Computed values

1. ordered ZrTe₀.₅Se₁.₅ [Pmn2₁]: r2SCAN+D3(BJ) heat of formation -1.4 eV per atom
2. NbTi₂SiC₄ [P3m1]: PBEsol heat of formation -0.1 eV per atom
3. Ir₄Sb₄Te₃S [R3]: r2SCAN heat of formation -0.5 eV per atom
4. CaMg2CdTe4 [I4/mmm]: r2SCAN heat of formation -1.0 eV per atom